Simulation summary

crystal, symmetry, theory, calculated bandgap energy [eV], measured
RbFe2O4, "P6_322, no. 182", r2SCAN+U, 0.32, -
ordered NiAs0.75P1.25, "R3, no. 146", GGA-PBEsol, 0.00, -
half-Heusler LiCdP, "F-43m, no. 216", DD-RSH-CAM with spin-orbit coupling, 1.47, band gap 1.3 eV (half-Heusler)
RuInGa, "Fdd2, no. 43", HSE, 0.17, -
CH3OSCl, "P2_1/c, no. 14", r2SCAN+D4, 2.45, -
BiInO3, "R-3, no. 148", HSE, 2.84, -
HgTiO3, R-3c, HSE, 2.79, -
rock-salt RbBr, "Fm-3m, no. 225", HSE, 5.44, band gap 7.7 eV (single crystal)
AgRuF6, "P4_2/mcm, no. 132", r2SCAN+rVV10, 1.14, -
SnV2TcO8, "C2/m, no. 12", r2SCAN+U, 0.29, -
K2PdTe2, "Immm, no. 71", HSE, 0.92, -
K3VS4, "I-43m, no. 217", HSE, 2.46, -
Tl2SnCl6, "Fm-3m, no. 225", HSEsol, 3.64, -
ScMnB4, "Cmmm, no. 65", r²SCAN, 0.00, -
FeIr3Ga2, "P-3m1, no. 164", GGA-PBE, 0.00, -
Mg3TaO3F5, Pmm2, HSE, 5.45, -